With PBE+D3(BJ), we obtain for K4SrSe2F2 (space group P4/mmm) (-1.2% uniaxial strain along [001]) a volume per atom of 36 Å³/atom.